CoGaGe₂ in Cmcm, dilute As solute; DFT-r2SCAN; heat of solution of As: 0.26 eV; heat of solution of As at saturation: 0.97 eV; change of volume by one atom of As: 2.3 Å³
Hf₄SiC₂ in Cmcm, dilute As solute; DFT-r2SCAN; heat of solution of As: -2.07 eV; heat of solution of As at saturation: -0.06 eV; change of volume by one atom of As: 0.8 Å³